Calculated properties

1. lithium barium germanide (Li2BaGe) [Pmmn, No. 59]: PBE enthalpy of formation -0.41 eV/atom